With DFT-r2SCAN, we obtain for RhNiSr (space group Imma, No. 74) (remark: the magnetic order is undecided) a maximum local magnetic moment of 0.38 μ_B, a μ<sub>0M</sub> of 0.00 T, a modulus of the electron spin polarization P(E<sub>F</sub>) of 0.00 % and an energy by which FM order is favored over the best competing order of -2 meV per magnetic atom.
Calculations on alumotantite (TaAlO<sub>4</sub>) with DFT-r2SCAN yield a static dielectric constant κ of 33.0.
Calculations on Ag<sub>2</sub>Se (space group P2<sub>1</sub>2<sub>1</sub>2<sub>1</sub>, No. 19) with r²SCAN+rVV10 yield a spectrally averaged (400–700 nm) volume-normalised absorption of a small nanosphere in water of 7.9 μm² per μm³.
Calculations on GaIrLi<sub>2</sub> (space group F-43m, No. 216) with the bands' velocities (r²SCAN, with PBEsol's spin-orbit correction) yield an intraband plasma energy at the r2SCAN level of 6.27 eV.
Calculations on Y<sub>2</sub>Te<sub>4</sub>O<sub>11</sub> (space group C2/c, No. 15) (start: r²SCAN) with G0W0 from r²SCAN yield a minimum direct G0W0 band gap (r2SCAN starting point) of 5.47 eV and an energy of the minimum direct gap above E<sub>g</sub> in r²SCAN-based G₀W₀ of 0.08 eV.
Calculations on HgLi<sub>2</sub>GeO<sub>4</sub> (space group Pmn2<sub>1</sub>, No. 31) (pair: Hg Li) with PET-MAD, in a cluster expansion on structures that the potential relaxed and DFT didn't (remark: or higher) yield a complete disordering temperature (MLIP-based cluster expansion) of 4000 K.
With DFT-HSE06, we obtain for MgB2C2 (space group Pnnm) a calculated band gap E<sub>g</sub> of 2.25 eV.
With derived from AMSET without the carriers' screening of phonons (r²SCAN's bands fitted to HSE06's, with spin-orbit coupling), and from the phonons' Boltzmann equation (r²SCAN), we obtain for AlCuTe<sub>2</sub> (space group I-42d, No. 122) a figure of merit zT at 600 K and optimal hole doping, with κ<sub>l</sub> scaled from its 300 K value of 0.262.
Calculations on CsNa2Be6(BO3)5 (space group C2) with DFT-r2SCAN yield a bulk elastic modulus of 109 GPa.
Calculations on Ti2Ge (space group P63/mmc) with DFT-r2SCAN yield a formation energy of -0.61 eV atom⁻¹.
Calculations on Tb2Rh3Sn5 (space group Cmc21) with DFT-r2SCAN yield a formation energy of -0.77 eV atom⁻¹.
Calculations on CuYBaSe<sub>3</sub> (130) (space group Cmcm, No. 63) with DFT-r2SCAN yield an ionisation energy of 4.13 eV.
With r²SCAN+rVV10, we obtain for TiNaCsO<sub>3</sub> (space group Cmcm, No. 63) a mass per unit volume of 4.50 g/cm3, an energy relative to competing phases of -11 meV/atom and an atomization energy per atom of 5.26 eV atom⁻¹.
Calculations on La<sub>2</sub>SiO<sub>5</sub> (20-1) (space group C2/c, No. 15) with r²SCAN+rVV10 yield a surface energy of 0.96 J/m^2.
Calculations on monoclinic Nb<sub>2</sub>SrO<sub>6</sub> with G0W0 from r²SCAN yield a G₀W₀ conduction-band complexity factor of 1.5, an electron effective mass m* from single-shot GW along the axis of smallest mass of 0.98 m0, a G0W0 electron effective mass along the heaviest direction of 5.41 m0, an assured electron complexity factor (G0W0) of 1.5 and an assured conduction-band density of states effective mass in the G0W0 approximation of 2.17 m0.
Calculations on Tm2O2(CN2) (space group P-3m1) with DFT-HSE06 (remark: 4f levels left out) yield a calculated E<sub>g</sub>^dir of 5.27 eV.
With DFT-r2SCAN, we obtain for Ti<sub>5</sub>HfN<sub>4</sub> (11-2) (space group C2/m, No. 12) a workfunction of 3.21 eV.
With G0W0 from r²SCAN, with spin-orbit coupling where it matters, averaged at 300 K, over all directions, we obtain for ZnMgS<sub>2</sub> (space group P-4m2, No. 115) an avg. m<sub>h</sub>* at the G0W0 level of 1.247 m0.
Calculations on AuGeTe (space group Pca21) with r²SCAN+rVV10 yield a net spin moment of 0.00 Bohr magnetons per atom.
With DFT-r2SCAN, we obtain for SnGe<sub>2</sub>O<sub>6</sub> (space group C2/c, No. 15) a shear modulus of elasticity of 50 GPa and an E of 124 GPa.
Calculations on LaBiO4 (space group C2/c) with DFT-HSE06 yield a net spin moment of 0.00 Bohr magnetons per atom.
Calculations on ZnNa<sub>2</sub>GeO<sub>4</sub> (space group Pc, No. 7) with Boltzmann equation in r²SCAN yield a relative coherence contribution to the lattice thermal conductivity at 300 K (BTE, r2SCAN) of 6.00 %, an anisotropy factor κ<sub>lat</sub>(max)/κ<sub>lat</sub>(min) at T = 300 K from the BTE with the r2SCAN meta-GGA of 1.51, a lattice contribution to the thermal conductivity along the least conducting axis at 300 K, calculated by solving the BTE with the r²SCAN functional of 5.07 W/(m·K), an average frequency-normalised phonon linewidth at 300 K (Boltzmann transport, r2SCAN) of 2.20 % and an average κ<sub>L</sub> (r2SCAN, 300 K) of 6.5 W/(m·K).
Calculations on BiLuS<sub>3</sub> (space group R3c, No. 161) with DFT-HSE06 yield a formation energy of -1.28 eV atom⁻¹.
Calculations on brezinaite (Cr<sub>3</sub>S<sub>4</sub>) with DFT-r2SCAN yield a net spin moment of 0.00 Bohr magnetons per atom.